First-principles data

formula	space group	method	V/N [Å³ per atom]
AuZnPt2	C2/c	HSE06	15.5